{"formula": "MgSr2S3", "sg": "P-3m1, no. 164", "xc": "DFT (r2SCAN)", "hole mass (harmonic mean over directions) [m_e]": 0.552}
{"formula": "GaAlLa2O6", "sg": "R-3, no. 148", "xc": "DFT-PBEsol", "remark": "doubtful", "hole mass (harmonic mean over directions) [m_e]": 1.613}
{"formula": "GaAl2N3", "sg": "I-4m2", "xc": "DFT (LDA)", "hole mass (harmonic mean over directions) [m_e]": 0.621}
{"formula": "Zn7S2Se2Te3", "sg": "R3m", "xc": "DFT-PBEsol", "hole mass (harmonic mean over directions) [m_e]": 0.237, "shear modulus (Hill average) [GPa]": 27.16, "Young's modulus (Hill average) [GPa]": 70.71, "elastic constant C11 [GPa]": 100.9, "elastic constant C12 [GPa]": 39.80}
{"formula": "Mg4HgZnTe6", "sg": "P3m1", "xc": "TASK", "hole mass (harmonic mean over directions) [m_e]": 0.333}
{"formula": "AlYN2", "sg": "P3m1, no. 156", "xc": "vdW-DF2", "hole mass (harmonic mean over directions) [m_e]": 2.015}
{"formula": "SnPt2S6", "sg": "C2/m", "xc": "r2SCAN+D3(BJ)", "hole mass (harmonic mean over directions) [m_e]": 1.205}
{"formula": "MoZnO4", "sg": "I41/a, no. 88", "xc": "AM05", "hole mass (harmonic mean over directions) [m_e]": 3.247}